Computed values

Crystal & Case & Theory & Remark & Ga 2p3/2 BE (vs. E$_{vac}$ of the adsorbate-free surface, one-point calibration to experiment) [eV] \\
\hline
bare GaN(10-10) & Ga atom (in CH3Ga; bonded to C, and to 2 N and Ga of the surface) of reacted GaMe3 (split into CH3Ga (on Ga and N) and 2 × CH3 (on Ga)), coverage 1.01 per nm² & r2SCAN ΔSCF on r2SCAN+rVV10 geometries & its lab check passed, but had no case like this; its calibration, in a metal, may not carry over; other products may be lower & 1123.12 \\